Computed values

Q: What does r2SCAN on HSE06 geometries give for a Pd-on-Hf substitution (PdHf) in m-hafnium(IV) oxide (charge +1, spin 1/2, about C1 symmetry, nucleus: O with 1 Pd at 2.01 Å and 2 Hf at 2.32 to 2.33 Å, with the most spin)?
A: The quadrupolar coupling constant χ of oxygen-17 is -9.60 MHz and the Voronoi atomic spin population ρ is 0.734 electrons.

Task: estimate the r2SCAN on HSE06 geometries result for an Ir-on-Al substitution (IrAl) in α-aluminum(III) oxide in R3̄c, #167 (charge +1, spin 1/2, about C3 symmetry, nucleus: O with 4 Al at 1.81 to 1.98 Å, 3.82 Å from the atom with the most spin, mean of 3 alike).
Answer: quadrupolar coupling constant χ of oxygen-17 2.17 MHz and Voronoi atomic spin population ρ 0.003 electrons